Simulation summary

[r²SCAN] Sr2BiSbO2Te3 (Cm): energy of mixing from Sr2Bi2O2Te3 and Sr2Sb2O2Te3 in the C2/m structure = -0.373 meV/atom